First-principles data

Q: What does PBE+D3(BJ) give for an ultrathin sheet of S8 Sn1 Ti2 Zr1 [Pm] (2 layers)?
A: The cleavage energy is 0.43 J/m2.

Q: What does DFT (PBE) give for the (001) face of Ba2 Mn1 O3 [C2/c] (6.3 Å film) (remark: not the ground state)?
A: The net moment is 0.83 μB/atom.